compound & space group & system & functional & remark & transverse speed of sound in a polycrystal [km/s] & elastic Debye temperature [K] & observed \\
\hline
Sc$_2$Ag$_2$Cu$_2$CdIn & P$\bar{4}$m2, #115 & - & HSE06 & doubtful & 2.011 & 257.1 & - \\
Co-Pt-Cu compound CoPt$_4$Cu$_3$ & I4/mmm, #139 & - & r2SCAN & - & 2.144 & 301.2 & - \\
HfN (hafnium nitride) & F$\bar{4}$3m, #216 & - & r2SCAN & - & 2.914 & 396.2 & HfN (NaCl type, Fm-3m): Debye temperature = 291 K (298 K, diffraction, X-ray Debye-Waller factors) \\
AgAu$_3$O$_4$ (silver gold oxide) & P1, #1 & - & SevenNet-0 (machine-learned potential) & - & 1.114 & 146.3 & - \\
MnCo2Pd9 & P4/mmm & - & PBEsol & - & 2.593 & 359.8 & - \\
LaYSi$_2$O$_7$ & C2/c, #15 & ordered C2 structure with 33% unlike-atom pairs & SevenNet-l3i5 (machine-learned potential) & - & 3.235 & 446.6 & - \\
Mn$_2$Co$_4$SiGe & P4/mmm, #123 & - & r2SCAN & - & 3.764 & 558.2 & - \\
Ru-Cu-Ag compound RuCu$_4$Ag$_4$ & I4/mmm, #139 & - & PBEsol & - & 2.058 & 286.3 & - \\